Simulation summary

Task: estimate the r2SCAN result for intermetallic La5RuPt2 [C2/m, No. 12].
Answer: La 5d projected DOS at the Fermi level (states/eV per La atom) 0.76, La 4f projected DOS at the Fermi level (states/eV per La atom) 0.080, Ru 4d projected DOS at the Fermi level (states/eV per Ru atom) 0.20 and Pt 5d projected DOS at the Fermi level (states/eV per Pt atom) 0.060

Q: What does r2SCAN give for the calcium palladium germanide Ca5Pd6Ge6 [Im-3m, No. 229]?
A: The Ca 3d projected DOS at the Fermi level (states/eV per Ca atom) is 0.22, the Pd 4d projected DOS at the Fermi level (states/eV per Pd atom) is 0.17, the Ge 4s projected DOS at the Fermi level (states/eV per Ge atom) is 0.017 and the Ge 4p projected DOS at the Fermi level (states/eV per Ge atom) is 0.35.

Q: What does r2SCAN give for intermetallic CaCuIn [P-62m, No. 189]?
A: The Ca 3d projected DOS at the Fermi level (states/eV per Ca atom) is 0.55, the Cu 3d projected DOS at the Fermi level (states/eV per Cu atom) is 0.076, the In 5s projected DOS at the Fermi level (states/eV per In atom) is 0.044 and the In 5p projected DOS at the Fermi level (states/eV per In atom) is 0.59.

Task: estimate the r2SCAN result for intermetallic Eu2RhIrSn4 [Amm2, No. 38].
Answer: Eu 5d projected DOS at the Fermi level (states/eV per Eu atom) 0.35, Eu 4f projected DOS at the Fermi level (states/eV per Eu atom) 0.81, Rh 4d projected DOS at the Fermi level (states/eV per Rh atom) 0.40, Ir 5d projected DOS at the Fermi level (states/eV per Ir atom) 0.44, Sn 5s projected DOS at the Fermi level (states/eV per Sn atom) 0.050 and Sn 5p projected DOS at the Fermi level (states/eV per Sn atom) 0.25

Task: estimate the r2SCAN result for intermetallic MgHf4Ir5 [P4/mmm, No. 123].
Answer: Hf 5d projected DOS at the Fermi level (states/eV per Hf atom) 0.44 and Ir 5d projected DOS at the Fermi level (states/eV per Ir atom) 0.47

Q: What does r2SCAN give for the iridium silicide Ir4Si5 [P21/m, No. 11]?
A: The Ir 5d projected DOS at the Fermi level (states/eV per Ir atom) is 0.15 and the Si 3p projected DOS at the Fermi level (states/eV per Si atom) is 0.092.

Q: What does r2SCAN give for intermetallic Mg3Rh3Zn [Cmmm, No. 65]?
A: The Rh 4d projected DOS at the Fermi level (states/eV per Rh atom) is 0.47 and the Zn 3d projected DOS at the Fermi level (states/eV per Zn atom) is 0.015.

Task: estimate the r2SCAN result for La2IrPt3Ge4 [P-4m2].
Answer: La 5d projected DOS at the Fermi level (states/eV per La atom) 0.73, La 4f projected DOS at the Fermi level (states/eV per La atom) 0.10, Ir 5d projected DOS at the Fermi level (states/eV per Ir atom) 1.03, Pt 5d projected DOS at the Fermi level (states/eV per Pt atom) 0.36, Ge 4s projected DOS at the Fermi level (states/eV per Ge atom) 0.061 and Ge 4p projected DOS at the Fermi level (states/eV per Ge atom) 0.36

Task: estimate the r2SCAN result for ordered SrAg2In0.5Ga1.5 [P-4m2, No. 115].
Answer: Sr 4d projected DOS at the Fermi level (states/eV per Sr atom) 0.54, Ag 4d projected DOS at the Fermi level (states/eV per Ag atom) 0.068, In 5s projected DOS at the Fermi level (states/eV per In atom) 0.059, In 5p projected DOS at the Fermi level (states/eV per In atom) 0.48, Ga 4s projected DOS at the Fermi level (states/eV per Ga atom) 0.043 and Ga 4p projected DOS at the Fermi level (states/eV per Ga atom) 0.67

Q: What does r2SCAN give for the scandium oxide Sc20O19 [I4/m, No. 87]?
A: The Sc 3d projected DOS at the Fermi level (states/eV per Sc atom) is 0.71 and the O 2p projected DOS at the Fermi level (states/eV per O atom) is 0.064.

Task: estimate the r2SCAN result for the hafnium copper telluride Hf6CuTe2 [P-62m, No. 189].
Answer: Hf 5d projected DOS at the Fermi level (states/eV per Hf atom) 0.50, Cu 3d projected DOS at the Fermi level (states/eV per Cu atom) 0.14, Te 5s projected DOS at the Fermi level (states/eV per Te atom) 0.006 and Te 5p projected DOS at the Fermi level (states/eV per Te atom) 0.031

Q: What does r2SCAN give for intermetallic Co2RhSn3 [Cmmm, No. 65]?
A: The Co 3d projected DOS at the Fermi level (states/eV per Co atom) is 0.48, the Rh 4d projected DOS at the Fermi level (states/eV per Rh atom) is 0.26, the Sn 5s projected DOS at the Fermi level (states/eV per Sn atom) is 0.024 and the Sn 5p projected DOS at the Fermi level (states/eV per Sn atom) is 0.19.

Q: What does r2SCAN give for the manganese iron boride MnFeB3 [Cmcm, No. 63]?
A: The Mn 3d projected DOS at the Fermi level (states/eV per Mn atom) is 0.41, the Fe 3d projected DOS at the Fermi level (states/eV per Fe atom) is 0.58 and the B 2p projected DOS at the Fermi level (states/eV per B atom) is 0.076.

Task: estimate the r2SCAN result for intermetallic LaY2Cu2Al7 [R-3m, No. 166].
Answer: La 5d projected DOS at the Fermi level (states/eV per La atom) 0.77, La 4f projected DOS at the Fermi level (states/eV per La atom) 0.073, Y 4d projected DOS at the Fermi level (states/eV per Y atom) 0.93, Cu 3d projected DOS at the Fermi level (states/eV per Cu atom) 0.076 and Al 3p projected DOS at the Fermi level (states/eV per Al atom) 0.26

Q: What does r2SCAN+rVV10 give for the barium chromium telluride Ba2CrTe3 [Pnma, No. 62]?
A: The Ba 5d projected DOS at the Fermi level (states/eV per Ba atom) is 0.10, the Cr 3d projected DOS at the Fermi level (states/eV per Cr atom) is 1.24, the Te 5s projected DOS at the Fermi level (states/eV per Te atom) is 0.010 and the Te 5p projected DOS at the Fermi level (states/eV per Te atom) is 0.38.

Q: What does r2SCAN give for Th2RuB10 [Pbam]?
A: The Th 6d projected DOS at the Fermi level (states/eV per Th atom) is 0.30, the Th 5f projected DOS at the Fermi level (states/eV per Th atom) is 0.25, the Ru 4d projected DOS at the Fermi level (states/eV per Ru atom) is 0.46 and the B 2p projected DOS at the Fermi level (states/eV per B atom) is 0.084.

Q: What does r2SCAN+rVV10 give for Nd4Sb3 [I-43d]?
A: The Nd 5d projected DOS at the Fermi level (states/eV per Nd atom) is 1.46, the Sb 5s projected DOS at the Fermi level (states/eV per Sb atom) is 0.010 and the Sb 5p projected DOS at the Fermi level (states/eV per Sb atom) is 0.19.

Task: estimate the r2SCAN result for Zr3Rh2PdIn2Al [Amm2, No. 38].
Answer: Zr 4d projected DOS at the Fermi level (states/eV per Zr atom) 0.58, Rh 4d projected DOS at the Fermi level (states/eV per Rh atom) 0.39, Pd 4d projected DOS at the Fermi level (states/eV per Pd atom) 0.15, In 5s projected DOS at the Fermi level (states/eV per In atom) 0.018, In 5p projected DOS at the Fermi level (states/eV per In atom) 0.42 and Al 3p projected DOS at the Fermi level (states/eV per Al atom) 0.33

Task: estimate the r2SCAN result for the thulium osmium germanide Tm4Os7Ge6 [Im-3m, No. 229].
Answer: Tm 5d projected DOS at the Fermi level (states/eV per Tm atom) 0.34, Os 5d projected DOS at the Fermi level (states/eV per Os atom) 1.50, Ge 4s projected DOS at the Fermi level (states/eV per Ge atom) 0.018 and Ge 4p projected DOS at the Fermi level (states/eV per Ge atom) 0.34

Task: estimate the r2SCAN result for the calcium platinum gallium oxide Ca2PtGaO6 [P21/c, No. 14].
Answer: Ca 3d projected DOS at the Fermi level (states/eV per Ca atom) 0.044, Pt 5d projected DOS at the Fermi level (states/eV per Pt atom) 1.34, Ga 4s projected DOS at the Fermi level (states/eV per Ga atom) 0.006, Ga 4p projected DOS at the Fermi level (states/eV per Ga atom) 0.012 and O 2p projected DOS at the Fermi level (states/eV per O atom) 0.45

Q: What does r2SCAN give for intermetallic Ti6InAl5 [Immm, No. 71]?
A: The Ti 3d projected DOS at the Fermi level (states/eV per Ti atom) is 1.15, the In 5s projected DOS at the Fermi level (states/eV per In atom) is 0.007, the In 5p projected DOS at the Fermi level (states/eV per In atom) is 0.18 and the Al 3p projected DOS at the Fermi level (states/eV per Al atom) is 0.16.

Q: What does r2SCAN give for intermetallic LaFeNi3Cu [P-6m2, No. 187]?
A: The La 5d projected DOS at the Fermi level (states/eV per La atom) is 0.47, the La 4f projected DOS at the Fermi level (states/eV per La atom) is 0.079, the Fe 3d projected DOS at the Fermi level (states/eV per Fe atom) is 0.76, the Ni 3d projected DOS at the Fermi level (states/eV per Ni atom) is 0.49 and the Cu 3d projected DOS at the Fermi level (states/eV per Cu atom) is 0.14.

Q: What does r2SCAN+rVV10 give for the yttrium indium selenide Y6InSe5 [C2/m, No. 12]?
A: The Y 4d projected DOS at the Fermi level (states/eV per Y atom) is 0.59, the In 5s projected DOS at the Fermi level (states/eV per In atom) is 0.004, the In 5p projected DOS at the Fermi level (states/eV per In atom) is 0.31 and the Se 4p projected DOS at the Fermi level (states/eV per Se atom) is 0.070.

Task: estimate the r2SCAN+rVV10 result for the rubidium protactinium plutonium sulfide Rb3PaPu2S6 [C2/m, No. 12].
Answer: Pa 6d projected DOS at the Fermi level (states/eV per Pa atom) 0.32, Pa 5f projected DOS at the Fermi level (states/eV per Pa atom) 0.73, Pu 6d projected DOS at the Fermi level (states/eV per Pu atom) 0.19, Pu 5f projected DOS at the Fermi level (states/eV per Pu atom) 3.01 and S 3p projected DOS at the Fermi level (states/eV per S atom) 0.025

Task: estimate the r2SCAN result for GdAg6O8Cl [Fm-3m, No. 225].
Answer: Ag 4d projected DOS at the Fermi level (states/eV per Ag atom) 0.66, Gd 5d projected DOS at the Fermi level (states/eV per Gd atom) 0.12, Gd 4f projected DOS at the Fermi level (states/eV per Gd atom) 0.024, Cl 3p projected DOS at the Fermi level (states/eV per Cl atom) 0.15 and O 2p projected DOS at the Fermi level (states/eV per O atom) 0.58

Task: estimate the r2SCAN result for the erbium manganese germanide ErMn2Ge2 [I4/mmm, No. 139].
Answer: Er 5d projected DOS at the Fermi level (states/eV per Er atom) 0.63, Mn 3d projected DOS at the Fermi level (states/eV per Mn atom) 0.64, Ge 4s projected DOS at the Fermi level (states/eV per Ge atom) 0.029 and Ge 4p projected DOS at the Fermi level (states/eV per Ge atom) 0.18

Task: estimate the r2SCAN result for BaNi2AsP [I4mm].
Answer: Ba 5d projected DOS at the Fermi level (states/eV per Ba atom) 0.53, Ni 3d projected DOS at the Fermi level (states/eV per Ni atom) 0.78, As 4s projected DOS at the Fermi level (states/eV per As atom) 0.035, As 4p projected DOS at the Fermi level (states/eV per As atom) 0.55 and P 3p projected DOS at the Fermi level (states/eV per P atom) 0.54

Q: What does r2SCAN give for intermetallic Sr12Pd6Bi [Im-3, No. 204]?
A: The Sr 4d projected DOS at the Fermi level (states/eV per Sr atom) is 0.60, the Pd 4d projected DOS at the Fermi level (states/eV per Pd atom) is 0.11, the Bi 6s projected DOS at the Fermi level (states/eV per Bi atom) is 0.015 and the Bi 6p projected DOS at the Fermi level (states/eV per Bi atom) is 0.32.

Task: estimate the r2SCAN result for Co3NiP4 [Pm].
Answer: Co 3d projected DOS at the Fermi level (states/eV per Co atom) 0.69, Ni 3d projected DOS at the Fermi level (states/eV per Ni atom) 0.47 and P 3p projected DOS at the Fermi level (states/eV per P atom) 0.22

Q: What does r2SCAN give for BaLaZn4 [Imm2]?
A: The Ba 5d projected DOS at the Fermi level (states/eV per Ba atom) is 0.94, the La 5d projected DOS at the Fermi level (states/eV per La atom) is 1.43, the La 4f projected DOS at the Fermi level (states/eV per La atom) is 0.15 and the Zn 3d projected DOS at the Fermi level (states/eV per Zn atom) is 0.008.

Q: What does r2SCAN give for intermetallic LaPdSn5 [P4/mmm, No. 123]?
A: The La 5d projected DOS at the Fermi level (states/eV per La atom) is 0.53, the La 4f projected DOS at the Fermi level (states/eV per La atom) is 0.20, the Pd 4d projected DOS at the Fermi level (states/eV per Pd atom) is 0.27, the Sn 5s projected DOS at the Fermi level (states/eV per Sn atom) is 0.11 and the Sn 5p projected DOS at the Fermi level (states/eV per Sn atom) is 0.39.

Task: estimate the r2SCAN+rVV10 result for ordered Ba3GeBr1.5Cl0.5 [C2/m, No. 12].
Answer: Ba 5d projected DOS at the Fermi level (states/eV per Ba atom) 0.16, Ge 4s projected DOS at the Fermi level (states/eV per Ge atom) 0.00, Ge 4p projected DOS at the Fermi level (states/eV per Ge atom) 0.40, Br 4p projected DOS at the Fermi level (states/eV per Br atom) 0.006 and Cl 3p projected DOS at the Fermi level (states/eV per Cl atom) 0.001